First-principles data

## Y4RuCo in I422
r²SCAN results
remark: without LO-TO splitting
highest phonon wavenumber at q = 0 (without LO–TO splitting): 182 cm-1

## rock-salt germanium monosulfide in Fm-3m
PBEsol+SOC results
formation energy from the elements: -0.3 eV per atom
measured: GeS (Pnma): formation enthalpy -17 kcal/mol (298 K)

## In4AlAs5 in R3m
HISS results
theoretical direct gap Eg,dir: 1.167 eV
hole effective mass (harmonic mean over directions): 0.149 m0

## In3AlP2As2 in C2
HSE06 results
theoretical direct gap Eg,dir: 1.459 eV

## TiIr in Cmmm
LDA results
mean density of states in a window of roughly ±0.2 eV centred on EF: 0.798 states/eV per atom
mean magnitude of the group velocity on the Fermi surface: 3.620 10⁵ m/s

## LaIr5Al2 in I4/mmm, at the lattice parameters of LaPt5Al2
r²SCAN results
theoretical band gap: 0.0 eV

## FeCo2In3Ga in C2/m
PBEsol results
remark: doubtful
atomic volume: 16 Å³ per atom

## K3RbTl4S4 in P3m1
LDA results
hole effective mass (harmonic mean over directions): 0.938 m0
mixing energy relative to RbTlS and KTlS in the P3m1 structure: 0.673 meV atom⁻¹

## Au2SiSb in R-3m
HSE06 results
atomic volume: 20 Å³ per atom

## NbAu3 in P4/mmm
r²SCAN results
ρ_calc: 16.24 g/cm^3
⟨dNN⟩: 2.886 Å
lattice constant a: 2.916 Å
lattice parameter c: 8.223 Å
average nearest-neighbor distance at the 12-coordinate Nb site: 2.890 Å

## Ti4WC4 in I4/m
optB88-vdW results
mean density of states in a window of roughly ±0.2 eV centred on EF: 0.446 states/eV per atom

## YRhTe in F-43m
r²SCAN results
hole effective mass (harmonic mean over directions): 0.155 m0